Simulation summary

- thallous hexafluorophosphate in R-3m, Pb incorporated on the Tl sublattice (PbTl), biaxially strained by -1% in the ordered crystal's own (0001) plane, 1 out of 4: DFT (LDA) (remark: doubtful: it includes the strain energy of another functional's geometry) substitution energy 2.40 eV
- Ga2AlAsSb2 in P3m1, Te incorporated on the Sb sublattice (TeSb) (next to 3 Al and 1 Ga), site fraction 1/8: PBE+D3(BJ) (remark: doubtful: it includes the strain energy of another functional's geometry) substitution energy 0.02 eV
- Ta3NbS8, Se substituting for S (next to 1 Nb and 2 Ta) in a sheet, 1 in 24: DFT-r2SCAN substitution energy 0.41 eV
- W2GeSi3 in Cmmm, Mo incorporated on the W sublattice (MoW) (next to 10 Si), site fraction 1/8: PET-MAD-S 1.6 (machine-learned potential) substitution energy -0.47 eV
- NbSeTe in P-6m2, Bi incorporated on the Se sublattice (BiSe) (site 1 of 2), site fraction 1/12: MACE-MPA-0 (machine-learned potential) (remark: doubtful: it includes the strain energy of another functional's geometry) substitution energy 1.65 eV
- In2Al2AsSb3 in Pmm2, Ti substituting for In (next to 2 As and 2 Sb), 1 in 8: MACE-MPA-0+D3(BJ) (machine-learned potential) substitution energy 0.69 eV
- AgLi5AlSn in R3m, Mg incorporated on the Ag sublattice (MgAg), site fraction 1/4: PBE+D3(BJ) (remark: doubtful: it includes the strain energy of another functional's geometry) substitution energy 0.13 eV
- calcite-type AlBO3 in R-3c, Sn substituting for Al, 1 in 8: SevenNet-0 (machine-learned potential) substitution energy 5.12 eV
- rock-salt yttrium monoarsenide in Fm-3m, Si incorporated on the As sublattice (SiAs), site fraction 1/16: MACE-MPA-0 (machine-learned potential) substitution energy 2.14 eV
- TaNbC in P3m1, Mo incorporated on the Ta sublattice (MoTa), site fraction 1/9: DFT-PBE substitution energy 0.74 eV
- TiSnS4 in Imma, Bi incorporated on the Sn sublattice (BiSn), site fraction 1/6: PET-OMat-S (machine-learned potential) substitution energy 0.68 eV
- platinum disulphide in P-3m1, Cl incorporated on the S sublattice (ClS), (0001)-oriented, in-plane biaxial strain of -0.8%, 1 of 18 sites doped: PBE+D3(BJ) (remark: doubtful) substitution energy 0.72 eV
- Mo2S3Te in P3m1, Re incorporated on the Mo sublattice (ReMo) (next to 6 S), site fraction 1/8: PW91 (remark: doubtful: it includes the strain energy of another functional's geometry) substitution energy 1.82 eV
- La4Pb3 in I-43d, Ag substituting for Pb, 1 in 12: DFT-PBEsol substitution energy 1.68 eV
- Ti3Pd5 in P4/mmm, Sc incorporated on the Ti sublattice (ScTi) (next to 10 Pd and 4 Ti), site fraction 1/12: AM05 (remark: doubtful: it includes the strain energy of another functional's geometry) substitution energy -0.32 eV
- Zr3TaC4 in Pm-3m, Hf incorporated on the Zr sublattice (HfZr), site fraction 1/12: PET-MAD-S 1.6 (machine-learned potential) substitution energy -0.20 eV